Calculated properties

KYSnS4 (potassium yttrium tin sulfide) [P21, no. 4] by HSEsol => theoretical electronic band gap 3.32 eV
Sr3WO6 (strontium tungsten oxide) [P21/c, no. 14] by r2SCANh => theoretical electronic band gap 4.37 eV
CaZnBr4 (calcium zinc bromide) [Pnma, no. 62] by HSE06 => theoretical electronic band gap 4.85 eV
AgCd2AlSe4 (silver cadmium aluminum selenide) [I-42m, no. 121] by HSE06 => theoretical electronic band gap 1.86 eV
Fe3CoSi4 (iron cobalt silicide) [P1, no. 1] by r2SCAN => theoretical electronic band gap 0.00 eV
Cl1 Na4 O12 V3 Zn3 [R3c, no. 161] by HSE06 => theoretical electronic band gap 4.95 eV
Li2Ag4PbBr8 (lithium silver lead bromide) [P-3m1, no. 164] by HSE06 => theoretical electronic band gap 3.04 eV
GaAl3As4 (gallium aluminum arsenide) [P3m1, no. 156] by HSE06 => theoretical electronic band gap 1.92 eV; vs lab value: Ga0.25Al0.75As (alloy, F-43m): band gap = 2.0 eV (300 K, indirect, Schottky barrier photoresponse)